1. cubic Ti2BiNaO6 (space group Fm-3m, cubic): DFT-r2SCAN computed band gap 2.03 eV; vs expt.: Na0.5Bi0.5TiO3 (alloy, R3c): optical gap 3.03 eV (ceramic, UV-visible)
2. rhombohedral LuNaS2 (space group R-3m, rhombohedral): HSEsol computed band gap 3.12 eV
3. tetragonal Cl2O (space group I4_1/amd, tetragonal): DFT-HSE06 computed band gap 2.76 eV
4. monoclinic CoFeP3S (space group P2_1, monoclinic): DFT-HSE06 computed band gap 1.45 eV